Computed values

We ran LAK on r²SCAN geometries on an O atom (bonded to 4 In; 2.64 Å from the defect) at interstitial H (charge -1; as H on metal; nearest metals In at 1.8 Å, Ga at 2.1 Å, Ga at 2.6 Å, Ga at 2.8 Å and Ga at 2.8 Å) in a-InGaZnO<sub>4</sub> model prepared by cooling at 3 K/ps (remark: such values missed their lab check; a learned potential made the glass; usually not the lowest form at this charge; includes a lasting rearrangement of the glass) and found that its quadrupole coupling C_Q of ¹⁷O is 3.16 MHz.